First-principles data

crystal	symmetry	case	functional	remark	result
CuBC4N4	P-43m	-2.4% biaxial strain in the (001) plane	PBEsol+DMFT	-	largest long-lived d-shell local moment in the paramagnetic state 0.000 μ_B; largest instantaneous d-shell magnetic moment 0.351 μ_B
Co8Pd	I4/mmm, #139	(001) in-plane biaxial strain of +3%	r2SCAN meta-GGA	-	DOS within ~0.2 eV of EF 0.759 states/eV per atom; near-EF spin polarization -63.40 %; maximum local spin moment 2.005 μ_B; E_strain 11.31 meV/atom; average in-plane normal stress (+ tensile, − compressive) 4.917 GPa
AlRbPH	P6_3mc, #186	-	r2SCAN+D3(BJ)	doubtful: it includes the strain energy of another functional's geometry	ΔHf -0.60 eV atom⁻¹
Ru3NbB	Pm-3m, #221	-	mBEEF	-	ΔHf -0.29 eV atom⁻¹
Ga3BP4	P-4m2, #115	-	r2SCAN0	-	mean atomic volume 17.8 Å³/atom
ZnAgCuSiSTe3	P1, #1	-	LAK	doubtful: it includes the strain energy of another functional's geometry	ΔHf -0.31 eV atom⁻¹
AgPt2Mo	P4/mmm, #123	-	HSE12s	-	mean atomic volume 15.5 Å³/atom
NiIrV6	Pm-3, #200	-	MACE-MPA-0 (machine-learned potential)	-	mean atomic volume 13.1 Å³/atom
AuZnRhSc	Pmmm, #47	-	PET-MAD-S 1.6 (machine-learned potential)	-	K0 137 GPa
ordered K1.5Na0.5ZnSe2	Cm, #8	-	BLYP	doubtful: it includes the strain energy of another functional's geometry	ΔHf -1.07 eV atom⁻¹
ordered W0.5Mo0.5Co	Cmmm, #65	-	LAK	-	DOS within ~0.2 eV of EF 0.566 states/eV per atom
AuKCsP	P2_1/m, #11	P = 2 GPa	r2SCAN+D4	-	theoretical bandgap energy 0.98 eV
AgScBaTeSe2	Cmc2_1, #36	-	r2SCAN+D3(BJ)-ATM	-	ΔHf -1.57 eV atom⁻¹
AuAgBa2Sb2	Pc, #7	under uniaxial strain of +1% in the [100] direction	r2SCAN meta-GGA	-	mean atomic volume 31.8 Å³/atom
Ag2PdY3	P4/mmm, #123	-	r2SCAN meta-GGA	-	mean atomic volume 23.0 Å³/atom
Sr4HfPbO8	P2/m	-	r2SCAN+SOC	-	mean atomic volume 15.2 Å³/atom
NaGaGeSeS3	P1	-	r2SCAN meta-GGA	-	crystallographic density Dx 3.217 g cm⁻³; ⟨dNN⟩ 2.326 Å; a-axis length 6.152 Å; length of lattice vector b 6.190 Å; unit-cell edge length c 6.313 Å; average distance from S to its 2 nearest neighbors 2.254 Å
Ba4Hf3O10	I4/mmm	-	OFR2	doubtful	hole conductivity effective mass (directional harmonic mean) 1.442 m0
Ti5Zn	P4/mmm	-	BEEF-vdW	-	mean atomic volume 16.8 Å³/atom
PbNi3	P6_3/mmc, #194	-	r2SCAN meta-GGA	-	DOS within ~0.2 eV of EF 0.668 states/eV per atom
PdSrO3	P6_322, #182	-	HSE06 hybrid DFT	-	theoretical direct band gap 3.693 eV
NaGaP2Se3S3	P1	-	PET-OMat-S+D3(BJ) (machine-learned potential)	-	ΔHf -0.50 eV atom⁻¹
AuAgY2Ba2Se2Te4	Amm2, #38	-	r2SCAN meta-GGA	-	hole conductivity effective mass (directional harmonic mean) 0.338 m0
Ga4B2As3Sb3	P3m1	+1.5% biaxial strain in the (0001) plane	DFT (PBEsol)	-	min. optical phonon freq. at Γ (imag. as negative) 31.81 cm^-1